First-principles data

S replacing Si at the Σ3 (111)[1-10] symmetrical tilt grain boundary in C1 NiSi2 (0.88 nm² per solute atom) was studied in RPBE (remark: not checked against measurements), where its minimum segregation energy over all sites, relative to a substitutional site in bulk NiSi2 (negative if bound) equals -1.42 eV.

oxygen-doped GaAs (F-43m) with a dopant concentration of 6.9×10²⁰ atoms/cm³ (3.12% of the arsenic replaced) (periodic neutral impurities, r2SCAN lattice of the undoped host, spin-orbit coupling neglected) was studied in r2SCAN meta-GGA (remark: not checked against measurements; its carriers are neither clearly free nor bound; the conduction band edge is ill-defined), where its E(lowest split CBM level, doped) − E_CBM(undoped) equals -0.928 eV, its fraction of conduction-band-edge spectral weight in the lowest of the split levels equals 40 %, its energy of the second-lowest split conduction-band-edge level in the doped crystal relative to the undoped edge equals 0.243 eV and its spectral weight of the second-lowest level of the split conduction band edge equals 47 %.

Within r2SCAN with HSE06 band edges, interstitial Cl in 4H-SiC [P63mc] (remark: a lower state may be missing) is found to have a maximum stable charge state, q_max of 1 e and a lower end of the stable charge-state range of -1 e.

Y–Gd co-doped polar o-phase Hf0.5Zr0.5O2 (Pca2_1) with Y on 3.12% and Gd on 3.12% of cation sites, compensated by vacancies on 1.56% of O sites (zero external stress, random alloy modelled by one Hf15Zr15YGdO63 SQS) was studied in r2SCAN meta-GGA, where its average clamped static dielectric constant equals 23.7, its static k value along the long a-axis at fixed strain equals 20.5, its b-axis static k value at fixed strain equals 25.1 and its polar-axis (c) static dielectric constant, strain-clamped equals 25.5.